We ran r2SCAN+rVV10 on (methylcyclopentadienyl)trimethylplatinum on pristine tungsten (110) (molecularly adsorbed at 0.88 per nm²) (remark: partly dissociated, with a bond stretched by over 18%; at best metastable, as a reacted form is lower in r2SCAN+rVV10) and found that its maximum change in Pt–C bond length upon adsorption is 2.240 Å, its largest change in carbon-carbon bond length on adsorption is 0.137 Å and its maximum change in C–H bond length upon adsorption is 0.066 Å.